According to ωB97M-V/SMD//B3LYP-D4, germanium-silicon bond oxidation by an aqueous etchant of H2O2 plus HF in the GeH(SiH3)(OH)-SiH3 cluster used to model SiGe (3 extra explicit H2O, preassociated etchant at 1 mol/L, multistep oxidation) (remark: this method missed its lab check; the change with temperature is unreliable; ωB97M-V's barriers for Ge and SiGe are far above those from measured etch rates) has a largest free energy barrier at 80 °C measured from the reactants or any preceding minimum of 85.0 kJ mol⁻¹ and a log10 of the Eyring rate constant per bond (s⁻¹) at 80 °C and 1 M preassociated etchant of 0.3.

At the r2SCAN ΔSCF on r2SCAN+rVV10 geometries level, a C atom (bonded to 3 H and N; C-N 1.45 Å; one of 9 alike) of intact adsorbed Ta(NMe2)5 on fluorinated monoclinic HfO2(-111), with 18.3 F per nm² (coverage 0.76 per nm²) (remark: not checked against measurements; the surface is metastable, as it has a lower form; a bond of the surface opens) shows a C 1s core-level shift vs. C bonded to 3 H and N in gas-phase Ta(NMe2)5 of 2.89 eV, an initial-state part of the C 1s shift (relative to C bonded to 3 H and N in gaseous Ta(NMe2)5) of 3.50 eV and a final-state (screening) part of the C 1s shift (relative to C bonded to 3 H and N in gaseous Ta(NMe2)5) of -0.61 eV.

At the rev-vdW-DF2 level, Ru(Me-amd)2(CO) adsorbed on Al/Ru-terminated RuAl(110) (Me-amd: N,N'-dimethylacetamidinate) shows a maximum C–N bond distance in the adsorbate of 1.48 Å, a d_max(C-C) within the adsorbate of 1.52 Å, a d(Ru–C) in the adsorbate of 1.97 Å and a d(C–O) in the adsorbate of 1.20 Å.

According to r2SCAN ΔSCF on r2SCAN+rVV10 geometries, a surface Ti atom (bonded to 5 O, and to N of the adsorbate; 0.7 Å below the adsorbate-free surface's top heavy atom) beside intact adsorbed N2H4 on pristine anatase TiO2(101) (adsorbed at an areal density of 0.86/nm²) (remark: less sure, as electrons probably drifted into a level that the hole pulls down; less sure for a transition metal in a compound) has a Ti 2p3/2 binding energy shift relative to the substrate peak of -0.16 eV and a final-state (screening) contribution to the Ti 2p3/2 binding energy shift from the substrate line of 0.06 eV.

At the DD-r2SCAN level, a N interstitial defect (N_{i}) in c-indium oxide (total spin moment of 1 μB in the +4 charge state and 0 μB in the +3 charge state, with a metastable structure in the +3 charge state) (remark: the same atoms are lower as another defect; the carrier changes its orbital on the way; the host also self-traps holes; such barriers missed their lab check, and real ones can be far lower) shows a Marcus barrier for hole capture in charge state +3 of 0.12 eV.

According to PBE0-D3(BJ)//ωB97X-D3(BJ), the reaction of WCl2I3 with HI to form WClI4 and HCl in the gas phase (remark: the same calculation in ωB97M-V missed its lab check on activation energies; strong spin-orbit coupling is left out) has a ΔH‡(298 K) relative to separated reactants on the doublet surface of 9.3 kJ mol⁻¹.

According to RPBE at r2SCAN's lattice, the Ga–H complex (Ga_{Al}–H_{i}) in theta-alumina (charge -1, C1 symmetry, local vibrational mode: the 3rd highest of 3, a bend or wag of H across its bonds to Al and Al) has a wave number within the harmonic approximation of 1195 cm-1.

According to a mean-field microkinetic model on optB88-vdW//rev-vdW-DF2 (worse than guessing on published processes), Ru growth on Ru(0001) by thermal ALD, half-cycle A: Ru(CO)5, half-cycle B: (CH3)2NNH2 (doses: 10 Pa for 2 s then 100 Pa for 10 s, with 5 s purges) (remark: this model missed its lab check; the model has no sink for the precursor's carbon, so any that stays limits growth; unlimited, CVD-like growth from an endless supply of gas, with solid C favoured) has a net areal density of Ru atoms added per cycle at 100 °C of 2.8 atoms/nm².

According to PBEsol on r2SCAN geometries, an extra Pt atom in amorphous Si2N2O (charge 0, mean over cells) (remark: not checked against measurements; a learned potential made the glass; the guest binds to a flaw of the glass in some cells) has a ΔE‡ for 10 Å migration from the lowest-energy site of 2.97 eV.

At the DFT (r2SCAN) level, an O atom (bonded to 2 Ga and 1 Zn; 3.16 Å from the defect) at an O vacancy holding two H (charge +2; as one H on metal and a hydroxyl; the missing O was bonded to 2 Ga and 2 Zn; nearest metals Ga at 1.9 Å, Zn at 1.9 Å, Ga at 2.4 Å, Zn at 2.5 Å and Zn at 3.3 Å) in a-Ga-Zn-O (cation ratio Ga:Zn = 2:1) (remark: not checked against measurements; a learned potential made the glass; without the cell's charged background, about 0.2 eV higher per unit of positive charge; with the core hole its sign may differ) shows an initial-state O 1s core-level binding energy shift relative to the O average in the defect-free film of 0.51 eV and an O 1s binding energy shift in the initial-state approximation, relative to the same atom without the defect of 0.02 eV.

At the r2SCAN+rVV10 level, an adatom of Al on free-standing monolayer SnS (puckered) (remark: a further charge may be stable) shows a stable defect charge q (EF = midgap) of 1 e.

At the PBEsol on HSE06 geometries level, the F–Mn complex (F_{N}–Mn_{Ga}) in wurtzite gallium nitride (P6_3mc) (charge -1, spin 5/2, about C1 symmetry, nucleus: Ga with 4 N at 1.91 to 1.97 Å, 3.15 Å from the atom with the most spin) shows a ⁶⁹Ga quadrupolar coupling constant CQ of -9.58 MHz and a Voronoi spin population of the atom of 0.015 electrons.

At the DFT (r2SCAN) level, a free-standing 1.24 nm thick (111) film of orthorhombic titanium disilicide (Fddd) (a < b < c setting, 20 atomic layers, Si-terminated on both faces with the cut 0.28 Å above the next Si layer, ordered F adlayer of 4.4 atoms/nm² on the top face, 300 K, current along [1-10], projected onto atomic spheres) shows a fraction of the ballistic conductance carried by layer 18 from the top (Si) of 2.4 %, a fraction of the ballistic conductance carried by layer 19 from the top (Si) of 3.0 % and a fraction of the ballistic conductance carried by layer 20 from the top (Si) of 2.4 %.

At the DFT (r2SCAN) level, an O atom (bonded to 1 Ga and 3 Zn; 3.51 Å from the defect) at an O vacancy holding two H (charge 0; as two H on metals; the missing O was bonded to 1 Ga and 3 Zn; nearest metals Ga at 1.6 Å, Zn at 2.1 Å, Zn at 2.2 Å, Zn at 3.0 Å and Zn at 3.5 Å) in a-Ga-Zn-O (cation ratio Ga:Zn = 1:5) (remark: not checked against measurements; a learned potential made the glass; includes a lasting rearrangement of the glass; with the core hole its sign may differ) shows an initial-state O 1s core-level binding energy shift relative to the O average in the defect-free film of 0.35 eV and an O 1s binding energy shift in the initial-state approximation, relative to the same atom without the defect of -0.14 eV.

According to hybrid DFT (HSE06), oxygen vacancy in amorphous mixed In–W oxide, metal ratio In:W = 14:1 (EF at the CBM, referenced to ½O2) (remark: a learned potential made the glass; not checked against measurements; single trapped electrons weren't searched, and may be lower in hybrids) has a site-to-site variation (standard deviation) of ΔHf for the defect with charge +2 of 0.47 eV.

According to HSE06 + one-dimensional multiphonon theory, the Be–vacancy complex (Be_{Ga}–v_{Ga}) in cubic gallium arsenide (total spin moment of 0 μB in the 0 charge state and 1 μB in the -1 charge state, with a metastable structure in the -1 charge state) (remark: the same atoms are lower as another defect; the spin is unsure; may be a broken-symmetry spin state; from an extrapolated curve; near or past the s-wave limit, so it only shows fast capture; such values missed their lab check badly, and real capture can be far faster) has a direct multiphonon-emission cross section for valence-band hole capture at 300 K, q = -1 of 1.6e-13 cm², a direct multiphonon-emission cross section for valence-band hole capture at 150 K, q = -1 of 1.4e-13 cm², a direct multiphonon-emission cross section for valence-band hole capture at 450 K, q = -1 of 1.4e-13 cm², a hole trapping coefficient at 300 K via direct multiphonon emission, trap charge state -1 prior to capture of 2.4e-06 cm³/s and an Ea(σp) near 300 K, q = -1 before capture of 0.00 eV.

According to DFT (r2SCAN), O-site-doped InGaZnO4 (R3m, Br/(Br + O) = 1.56 at.%, N_Br = 7.7×10²⁰ cm⁻³) (separate Ga and Zn layers, neutral dopants (periodic supercell), site neighbored by 1 Ga and 3 Zn, pristine r2SCAN lattice, spin-orbit coupling excluded) (remark: the same calculation in HSE06 missed its lab check) has a calculated change in the gap between the host-like VBM and CBM on doping of 0.072 eV.

At the HSE06 on r2SCAN geometries level, an O atom (bonded to 1 In and 2 Ga at 1.86 to 2.11 Å) (the lower in coupling of 2 such) in a-In-Ga-O (cation ratio In:Ga = 1:5) (quenched sample no. 4, free of defects) (remark: such values missed their lab check; a learned potential made the glass) shows an oxygen-17 quadrupolar coupling C_Q of 4.25 MHz.

According to DFT (PBEsol), antipolar orthorhombic (Pbca) HfO2 with Ba on 3.12% of the cation sites and W on 3.12% of the cation sites (stress-free, one quasi-random Hf30BaWO64 cell) (remark: not checked against measurements) has an energy referenced to the polar Pca21 structure of -19.6 meV per formula unit.

At the r2SCAN molecular dynamics level, the recoil ejection of GeBr from the surface of bare buckled-dimer Ge(100)-p(2×2) + Br (6.3 nm⁻²) (entire GeBr fragment knocked perpendicularly away from the surface, initially held by 3 Ge–Ge bonds with its Ge atom 2.18 Å lower than the highest atom, lateral cell area 1.28 nm², 0 K) (remark: this method missed its lab check on differences between elements' cohesive energies; the threshold for a recoil of one of its atoms alone could be quite different) shows a threshold recoil energy of 6.84 eV and a threshold recoil energy normalized to the frozen-atom removal energy of 1.43.

According to DD-PBE0 on HSE06 geometries, N on O's site next to W on Hf's site in HfZrO4 (Pc) (polar orthorhombic phase, Hf and Zr in alternate (001) planes, charge -1, spin 1, on the O site with 2 Hf and 2 Zr at a mean 2.19 Å, about C1 symmetry, nucleus: Hf with 6 O at 2.06 to 2.24 Å and 1 N at 2.19 Å, 3.42 Å from the atom with the most spin) (remark: hardly checked against measurements for such a metal; the isotropic part lacks core polarization) has an A_iso(¹⁷⁷Hf) of 13.9 MHz and a dipolar ¹⁷⁷Hf hyperfine coupling constant T (A∥ = a_iso + 2T) of 0.54 MHz.

According to DFT (PBEsol), randomly placed Ge atoms on Al sites in cubic nickel monoaluminide (Pm-3m) (6.1 defects per 100 lattice sites, i.e. 12% of the Al sublattice) has a volumetric mass density of 6.44 g cm⁻³ and a (V − V_perfect)/V_perfect at equal number of lattice sites (uncertainty ≥ 0.5 pp) of 0.8 %.

According to r2SCAN-D4/SMD//B3LYP-D4, the aqueous cleavage of the Hf-O bond of Hf(OH)3-OTi(OH)3 (a cluster model of doped or mixed HfO2) by H2O2 (keeping its O-O bond) (3 further explicit waters, etchant at 1 mol/L, a path on which the metal first binds the new group) (remark: this method missed its lab check; includes the metal's uptake of water; the metal may hold too few waters; forms with a further bridge, which can be much lower, were left out) has a Gibbs free energy at 25 °C of the 3rd intermediate (bond uncleaved, newly coordinated non-aqua ligand on the metal) minus that of the isolated reactants of -50.6 kJ mol⁻¹, a Gibbs free energy of the fourth transition state (Hf-O bond cleavage) relative to the separated reactants at 25 °C of -20.8 kJ mol⁻¹ and a ΔG of the product complex vs. separated reactants (25 °C) of -45.8 kJ mol⁻¹.

At the r2SCAN+rVV10 level, a shorted capacitor of wurtzite Zn0.67Mg0.33O (0001) between B-ended TiB2(0001) electrodes (8 cation planes thick, ordered alloy with zigzag chains of the rarer cation, AlB2-type TiB2 strained to fit the film, abrupt single-domain model, at the interface that the polarization points away from) (remark: not checked against measurements; the electrode is strained by up to 7.3%; an electrode reconstructed) shows a vertical distance between the outermost film cations and the electrode's surface plane of 2.52 Å, an out-of-plane buckling of the electrode's atomic layer adjacent to the film of 0.93 Å, an areal charge density σ of the nearer electrode half from Bader analysis of 4.86 e/nm², an average net charge on the film's outermost oxygen atoms from Bader analysis of -1.49 e and a maximum height of the film's O atoms above its outermost cation plane of 0.77 Å.